{"compound": "the reaction Ir(CO)2* → Ir(CO)* + CO* on Ir(100)", "method": "rev-vdW-DF2", "remark": "DFT didn't follow the whole path", "Ir-C distance in the transition state (breaking bond) [Å]": 2.16, "magnitude of the transition state's imaginary frequency (rigid slab) [cm-1]": 69, "net Bader charge on the adsorbate in the transition state [e]": -0.17, "zero-point correction to the forward barrier [eV]": -0.03}